MnZn7O8 (P3m1) was studied in PBE+U, where its highest spin moment of any atom equals 4.570 μ_B.
GeSi2N4 (Cc) ((001) plane strained biaxially by -1.5%) was studied in PBEsol, where its CBM effective mass equals 0.69 mₑ.
YSc3Al2N6 (P3m1) (ordered, space group P3m1, 8% unlike pairs) was studied in PBE, where its cell volume per atom equals 11.0 Å³ per atom.
Sc4C3 (R-3m) was studied in LDA, where its G_Hill equals 41.74 GPa, its polycrystalline Young's modulus (Hill) equals 113.1 GPa, its elastic stiffness constant C11 equals 182.1 GPa, its elastic stiffness constant C12 equals 112.6 GPa, its elastic stiffness constant C13 equals 96.63 GPa and its elastic stiffness constant C33 equals 192.0 GPa.